Experimentally, TiO2 (anatase, I41/amd) has a band gap of 3.2 eV (bulk). baddeleyite-type titanium dioxide was studied in WC, where its calculated electronic band gap equals 2.2 eV.
U2Pt2In(100) surface (P42/mnm) (d_slab = 14.8 Å) was studied in GAM, where its magnetization M equals 1.0 μB/atom.
Within TASK, PrPdGa (Pnma) is found to have a density of states within about 0.4 eV of the Fermi energy of 0.999 states/eV per atom, a degree of spin polarisation around EF of 60.10 % and a maximum site-projected spin moment of 2.003 μB.
Within HSE06 hybrid DFT, CrSb3Se4S4 (C2/m) is found to have a maximum site-projected spin moment of 2.937 μB.